Computed values

PBE+D3(BJ) run on NbWS2Se2 [P-6m2, No. 187] finished: density = 7.193 g/cm³, average nearest-neighbor distance ⟨dNN⟩ = 2.501 Å, lattice constant a = 3.275 Å, lattice parameter c = 12.40 Å, average distance from the Nb site to its 6 nearest neighbors = 2.568 Å
DFT (PBE) run on MgZrAgTl [F-43m, No. 216] finished: density = 8.376 g/cm³, average nearest-neighbor distance ⟨dNN⟩ = 3.020 Å, lattice constant a = 6.974 Å, average distance from the Zr site to its 8 nearest neighbors = 3.020 Å
rev-vdW-DF2 run on CdSn3S4 [P4mm, No. 99], at a pressure of 4 GPa finished: density = 5.872 g/cm³, average nearest-neighbor distance ⟨dNN⟩ = 2.725 Å, smallest first-neighbour distance of cadmium = 2.756 Å, longest Cd bond length in the first coordination shell = 2.756 Å, volumetric strain = -14.85 %
DFT (PBE) run on Ba2MnS3 [P-6, No. 174] finished: density = 3.207 g/cm³, average nearest-neighbor distance ⟨dNN⟩ = 2.580 Å, lattice constant a = 7.504 Å, lattice parameter c = 4.521 Å, average distance from the Mn site to its 3 nearest neighbors = 2.324 Å